compound & theory & free energy of segregation to grain boundaries [eV] & segregation energy at the deepest site [eV] & volume added per dissolved atom [Å³] \\
\hline
boron in copper at 700 K & DFT (r2SCAN) & -1.41 & -1.69 & 10.3 \\
nickel in copper at 600 K & DFT (r2SCAN) & -0.041 & -0.027 & -1.34 \\
Au in Cu at 550 K & DFT (r2SCAN) & -0.324 & -0.631 & 7.04 \\
tungsten in silver at 400 K & DFT (r2SCAN) & -0.036 & -0.082 & -0.340 \\
silver in copper at 900 K & DFT (r2SCAN) & -0.344 & -0.613 & 6.21 \\
platinum in copper at 650 K & DFT (r2SCAN) & -0.169 & -0.396 & 4.86 \\
palladium in silver at 750 K & DFT (r2SCAN) & -0.030 & -0.025 & -3.04 \\
calcium in copper at 600 K & DFT (r2SCAN) & -1.34 & -1.51 & 14.2 \\
tungsten in copper at 400 K & DFT (r2SCAN) & -0.379 & -0.516 & 5.81 \\
Sn in Cu at 850 K & DFT (r2SCAN) & -0.577 & -1.01 & 10.6 \\
Si in Cu at 850 K & DFT (r2SCAN) & -0.407 & -0.515 & 0.768 \\
nickel in aluminum at 400 K & DFT (r2SCAN) & -0.626 & -0.988 & -9.05 \\
Rh in Ni at 600 K & DFT (r2SCAN) & -0.232 & -0.447 & 4.21 \\
chlorine in nickel at 400 K & DFT (r2SCAN) & -1.27 & -1.48 & 6.05 \\
palladium in platinum at 550 K & DFT (r2SCAN) & -0.021 & -0.053 & -0.528 \\
thallium in copper at 400 K & DFT (r2SCAN) & -0.750 & -1.13 & 12.2 \\
iron in nickel at 600 K & DFT (r2SCAN) & -0.107 & -0.100 & 1.21 \\
nitrogen in copper at 450 K & DFT (r2SCAN) & -0.626 & -0.872 & 9.88 \\
C in Ni at 600 K & DFT (r2SCAN) & -0.692 & -0.882 & 7.17 \\
iodine in copper at 700 K & DFT (r2SCAN) & -1.25 & -1.49 & 16.4 \\
yttrium in copper at 550 K & DFT (r2SCAN) & -1.44 & -1.65 & 16.6 \\
yttrium in nickel at 600 K & DFT (r2SCAN) & -1.66 & -1.85 & 13.6 \\
zirconium in copper at 550 K & DFT (r2SCAN) & -1.05 & -1.22 & 11.8 \\
germanium in copper at 600 K & DFT (r2SCAN) & -0.389 & -0.565 & 3.68 \\